{"formula": "InCuSeS (11-1)", "sg": "Cc, No. 9", "case": "Se termination above In, from the bulk band edges", "xc": "DFT-r2SCAN", "E_vac − E_CBM [eV]": 4.88}
{"formula": "α-calcium difluoride", "case": "defect pair of an Y substitutional on Ca and a La substitutional on Ca", "xc": "DFT-HSE06", "remark": "the host may rearrange around La_Ca–Y_Ca(0)", "(0/+1) defect level above the top of the valence band [eV]": 7.95, "(0/+1) defect level below the bottom of the conduction band [eV]": 1.50}
{"formula": "Cu2CaO4", "sg": "I41/a, No. 88", "case": "Cu self-interstitial", "xc": "r2SCAN with HSE06 band edges", "emission bandwidth at 300 K for hole capture by a center of charge +1 [eV]": 0.24}
{"formula": "Nb2S9", "sg": "P-1, No. 2", "case": "N substitutional on S, site 2i at 0.01 0.58 0.79", "xc": "DFT-HSE06", "(-1/0) defect level above the top of the valence band [eV]": 0.76, "(-1/0) defect level below the bottom of the conduction band [eV]": 1.28}
{"formula": "strontium dioxide", "sg": "C2/c, No. 15", "case": "F substitutional on O, in equilibrium with the phases into which the crystal would decompose", "xc": "r2SCAN with HSE06 band edges", "energy of formation for net charge +1 with the electron chemical potential at the VBM [eV]": 0.24, "energy of formation for net charge 0 with the electron chemical potential at the VBM [eV]": 1.32, "energy of formation for net charge -1 with the electron chemical potential at the VBM [eV]": 3.05}
{"formula": "BiMgBa2Sb", "sg": "Cmc21, No. 36", "case": "O substitutional on Bi", "xc": "r2SCAN+rVV10 with HSE06 band edges", "emission bandwidth at 300 K for hole capture by a center of charge 0 [eV]": 0.32}
{"formula": "Ba3V1.5Nb0.5O8", "sg": "R-3m, No. 166", "case": "random solid solution", "xc": "DFT-r2SCAN", "formation enthalpy [eV atom⁻¹]": -3.15}
{"formula": "NiSnF6", "sg": "R-3", "case": "(10-11) surface, ending in half a plane of Ni over F, from the bulk band edges", "xc": "r2SCAN+U", "E_vac − E_CBM [eV]": 4.95}
{"formula": "TiTlLi3S4", "sg": "P-43m, No. 215", "case": "Pb substitutional on Tl, in the growth that favours it most", "xc": "r2SCAN+rVV10 with HSE06 band edges", "remark": "further charges may be stable", "E_form (EF at midgap) [eV]": 0.39}
{"formula": "bismuth scandium oxide", "sg": "Pnma, No. 62", "case": "neutral vacancy on the O sublattice, site 8d at 0.01 0.65 0.47, O-rich", "xc": "DFT-r2SCAN", "formation energy [eV]": 4.59}
{"formula": "bixbyite yttrium sesquioxide", "case": "neutral vacancy on the O sublattice, q=0", "xc": "RPA+ on HSE06's orbitals", "remark": "this method missed its lab check", "E_f relative to half a free O2 molecule [eV]": 7.05}
{"formula": "GaLaOS2", "sg": "Pbcm, No. 57", "case": "vacancy on the Ga sublattice, in the growth that favours it most", "xc": "r2SCAN with HSE06 band edges", "E_form (EF at midgap) [eV]": 0.75}